crystal, space group, system, functional, remark, static ε_r
orthorhombic Al4NP2As, Pmm2, +1% uniaxial strain along [001], r2SCAN, doubtful, 11.3